Calculated properties

Task: estimate the r2SCAN with half a core hole result for an O atom (neighbours Ga at 1.85 Å (which has 4 O), Ga at 1.94 Å (4 O), Ga at 1.99 Å (5 O)) in amorphous Ga2O3 (defect-free, quenched sample 3, 1 eV broadening, energy scale calibrated to ZnO's measured peak) (remark: not checked against measurements; a learned potential made the glass).
Answer: peak cross-section of the O K-edge absorption (1st of 3 peaks) 1.36 Mb, peak cross-section of the O K-edge absorption (2nd of 3 peaks) 1.07 Mb and peak cross-section of the O K-edge absorption (3rd of 3 peaks) 0.86 Mb

Q: What does r2SCAN with half a core hole give for an O atom (neighbours Ga at 1.85 Å (which has 4 O), Ga at 1.96 Å (5 O), Zn at 2.08 Å (5 O), In at 2.19 Å (5 O)) in a-InGaZnO (In:Ga:Zn = 1:2:1) (defect-free, quenched sample 2, 1 eV broadening, energy scale calibrated to ZnO's measured peak) (remark: not checked against measurements; a learned potential made the glass)?
A: The peak cross-section of the O K-edge absorption (1st of 3 peaks) is 1.06 Mb, the peak cross-section of the O K-edge absorption (2nd of 3 peaks) is 0.99 Mb and the peak cross-section of the O K-edge absorption (3rd of 3 peaks) is 0.90 Mb.

Q: What does r2SCAN with half a core hole give for an O atom (neighbours Ga at 1.89 Å (which has 5 O), In at 2.07 Å (6 O), In at 2.28 Å (6 O), In at 2.52 Å (6 O)) in amorphous InGaZnO4 (defect-free, quenched sample 1, 1 eV broadening, energy scale calibrated to ZnO's measured peak) (remark: not checked against measurements; a learned potential made the glass)?
A: The peak cross-section of the O K-edge absorption (1st of 3 peaks) is 0.90 Mb, the peak cross-section of the O K-edge absorption (2nd of 3 peaks) is 0.85 Mb and the peak cross-section of the O K-edge absorption (3rd of 3 peaks) is 0.99 Mb.

Q: What does r2SCAN with a full core hole give for an O atom (neighbours Zn at 1.88 Å (which has 3 O), Zn at 1.94 Å (4 O), In at 2.03 Å (6 O); 3.02 Å from the defect) at an O vacancy (charge 0; the missing O was bonded to 1 In and 3 Zn; nearest metals Zn at 1.5 Å, Zn at 1.6 Å, In at 2.0 Å, Zn at 3.1 Å and Ga at 3.6 Å) in amorphous In-Ga-Zn oxide (In:Ga:Zn = 2:1:2) (1 eV broadening, energy scale calibrated to ZnO's measured peak) (remark: not checked against measurements; a learned potential made the glass)?
A: The peak cross-section of the O K-edge absorption (1st of 3 peaks) is 0.92 Mb, the peak cross-section of the O K-edge absorption (2nd of 3 peaks) is 0.77 Mb and the peak cross-section of the O K-edge absorption (3rd of 3 peaks) is 0.38 Mb.

Q: What does LAK with a full core hole on r2SCAN geometries give for an O atom (neighbours Ga at 1.89 Å (which has 4 O), Zn at 2.02 Å (4 O), In at 2.24 Å (6 O), In at 2.42 Å (5 O); 2.7 Å from the defect) at an O vacancy (charge 0; the missing O was bonded to 4 In; nearest metals In at 1.7 Å, In at 1.9 Å, In at 2.1 Å, In at 2.6 Å and Zn at 3.2 Å) in a-InGaZnO (In:Ga:Zn = 5:1:3) (1 eV broadening, energy scale calibrated to ZnO's measured peak) (remark: not checked against measurements; a learned potential made the glass; it may ionize in a larger cell)?
A: The peak cross-section of the O K-edge absorption (1st of 2 peaks) is 0.94 Mb and the peak cross-section of the O K-edge absorption (2nd of 2 peaks) is 0.95 Mb.

Q: What does LAK with a full core hole on r2SCAN geometries give for an O atom (neighbours Zn at 1.97 Å (which has 4 O), Zn at 1.97 Å (4 O), In at 2.09 Å (5 O), In at 2.15 Å (5 O)) in a-InGaZnO (In:Ga:Zn = 5:1:6) (defect-free, quenched sample 2, 1 eV broadening, energy scale calibrated to ZnO's measured peak) (remark: not checked against measurements; a learned potential made the glass)?
A: The peak cross-section of the O K-edge absorption (1st of 4 peaks) is 0.81 Mb, the peak cross-section of the O K-edge absorption (2nd of 4 peaks) is 1.03 Mb, the peak cross-section of the O K-edge absorption (3rd of 4 peaks) is 0.96 Mb and the peak cross-section of the O K-edge absorption (4th of 4 peaks) is 0.42 Mb.

Q: What does LAK with a full core hole on r2SCAN geometries give for an O atom (neighbours Ga at 1.82 Å (which has 5 O), Zn at 1.93 Å (4 O), In at 2.11 Å (5 O); 2.78 Å from the defect) at an O vacancy (charge +2; the missing O was bonded to 2 In and 1 Zn; nearest metals In at 2.6 Å, In at 2.6 Å, Zn at 2.9 Å, Ga at 3.1 Å and In at 3.5 Å) in a-InGaZnO (In:Ga:Zn = 3:1:1) (1 eV broadening, energy scale calibrated to ZnO's measured peak) (remark: not checked against measurements; a learned potential made the glass; includes a lasting rearrangement of the glass)?
A: The peak cross-section of the O K-edge absorption (1st of 3 peaks) is 0.82 Mb, the peak cross-section of the O K-edge absorption (2nd of 3 peaks) is 0.89 Mb and the peak cross-section of the O K-edge absorption (3rd of 3 peaks) is 0.49 Mb.

Task: estimate the r2SCAN with a full core hole result for an O atom (of a hydroxyl; neighbours Ga at 1.95 Å (which has 4 O), Zn at 2.01 Å (4 O), In at 2.35 Å (5 O); H at 0.981 Å; 0.98 Å from the defect) at interstitial H (charge +1; as a hydroxyl; nearest metals Ga at 2.5 Å, Zn at 2.6 Å, Zn at 2.6 Å, Ga at 2.7 Å and In at 2.7 Å) in a-InGaZnO (In:Ga:Zn = 1:1:2) (1 eV broadening, energy scale calibrated to ZnO's measured peak) (remark: not checked against measurements; a learned potential made the glass).
Answer: peak cross-section of the O K-edge absorption (1st of 2 peaks) 1.20 Mb and peak cross-section of the O K-edge absorption (2nd of 2 peaks) 1.54 Mb